DFT results

crystal & system & theory & result \\
\hline
gaseous LaH(tBu)2 & name: bis(tert-butyl)hydridolanthanum & ωB97X-D3(BJ) & Hirshfeld charge on the La atom 0.66 e; Hirshfeld charge on the lone H on the central La -0.31 e; Hirshfeld charge on each tert-butyl ligand -0.17 e \\
gaseous La(NHMe)3⁺ & doublet, rearranged, cation of: tris(methylamido)lanthanum & ωB97X-D3(BJ) & Hirshfeld charge on the La atom 1.04 e; Hirshfeld spin population on the La atom 0.02 \\
gaseous LaH(NEtMe)2⁺ & doublet, cation of: bis(ethylmethylamido)hydridolanthanum & ωB97X-D3(BJ) & Hirshfeld charge on the La atom 0.93 e; Hirshfeld charge on the lone H on the central La -0.26 e; least positive Hirshfeld charge on one ethylmethylamido ligand -0.08 e; most positive Hirshfeld charge on one ethylmethylamido ligand 0.41 e; Hirshfeld spin population on the La atom 0.00; Hirshfeld spin population on the lone H on the central La 0.00 \\